Simulation summary

monoclinic Hf5MgN6 in C2/m was studied in PBEsol, where its incompressibility equals 268 GPa.